{"formula": "YPdSn3", "sg": "I4mm", "xc": "r2SCAN", "states at the Fermi level [per eV per atom]": 0.27}
{"formula": "Tl₂Cd₃Cl₈", "sg": "C2/m, no. 12", "xc": "r²SCAN+rVV10", "mean Bader charge (Tl) [e]": 0.78, "mean Bader charge (Cd) [e]": 1.22, "mean Bader charge (Cl) [e]": -0.65}
{"formula": "Ca₂Pd₃Cu", "sg": "R3̄m, no. 166", "xc": "r2SCAN", "elastic constant (C11) [GPa]": 161, "elastic constant (C12) [GPa]": 71.3, "elastic constant (C13) [GPa]": 62.4, "elastic constant (C33) [GPa]": 166, "elastic constant (C44) [GPa]": 31.4, "elastic constant (C14) [GPa]": 6.9}
{"formula": "Y₅AgAl₄", "sg": "P4/mmm, no. 123", "xc": "r2SCAN", "reflectance (450 nm) [%]": 57, "reflectance (550 nm) [%]": 59, "reflectance (633 nm) [%]": 60, "reflectance (650 nm) [%]": 60}